Computed values

Crystal	Space group	System	Method	Result
Ti2PdPtCu2Ga2	P-4m2	-	r²SCAN	3d orbital population per Ti atom (occupied states) 2.9; Ti 3d-band center vs. E_F (occupied states) -2.24 eV; 4d orbital population per Pd atom (occupied states) 9.2; Pd 4d-band center vs. E_F (occupied states) -4.05 eV; 5d orbital population per Pt atom (occupied states) 8.9; Pt 5d-band center vs. E_F (occupied states) -4.25 eV
LaY11	P6/mmm	-	r²SCAN	5d orbital population per La atom (occupied states) 2.3; La 5d-band center vs. E_F (occupied states) -0.94 eV; 4f orbital population per La atom (occupied states) 0.1; La 4f-band center vs. E_F (occupied states) -0.47 eV; 4d orbital population per Y atom (occupied states) 2.0; Y 4d-band center vs. E_F (occupied states) -0.88 eV
Pd9GaSb2	P4/mmm	Mössbauer signal from 121Sb nuclei	r²SCAN	isomer shift (IS) at the Sb site relative to InSb 0.45 mm/s; antimony nuclear quadrupole coupling e²Qq -0.97 mm/s; V_zz(Sb) 2.22 ×10²¹ V/m²; asymmetry parameter of the electric field gradient at Sb 0.00
CaCu5P2	Immm	-	r²SCAN	Fermi-level DOS projected onto Ca 3d orbitals (per eV per Ca atom) 0.30; Fermi-level DOS projected onto Cu 3d orbitals (per eV per Cu atom) 0.12; Fermi-level DOS projected onto P 3p orbitals (per eV per P atom) 0.36